Hg₂Sc₇B₁₂ (space group P-3m1) by r²SCAN => area-averaged γ of the equilibrium crystal shape (ECS) 1.37 J/m², proportion of the equilibrium particle surface occupied by the dominant facet type 56 %, flatness of the equilibrium crystal habit 3, equilibrium crystal shape (ECS) elongation 1, formation energy of a 5 nm nanoparticle -0.644 eV/atom